{"compound": "hydroxylated (101) face of α-cristobalite SiO2 with 4.9 OH nm⁻² present as single silanols", "system": "band of the Hf-O stretch of O bonded to C and Hf (mixed with the O-C stretch of CH3 bonded to O; 2 modes per cell) at the reacting site before the step O-Hf(OMe)3* + H2S → O-Hf(OMe)2(SH)* + MeOH (earlier: Hf(OMe)4 monomer binds at O-H and loses OMe as MeOH), computational cell 1.6 nm² in area", "method": "PBEsol", "remark": "not checked against measurements; less sure, as it couples to atoms that were held", "absolute IR intensity A per cell (E-field perpendicular to the surface) [km/mol]": 30}